compound & system & method & remark & shortest adsorbate–surface I–In distance [Å] & largest change in I–Si bond distance upon adsorption [Å] & largest change in Si–H bond distance upon adsorption [Å] \\
\hline
SiH2I2 adsorbed on bare In0.5Ga0.5As(110) & coverage 0.69 per nm², intact & r2SCAN+rVV10 & the alloy is an ordered stand-in; at best metastable, as a reacted form is lower in r2SCAN+rVV10 & 3.26 & 0.037 & -0.002 \\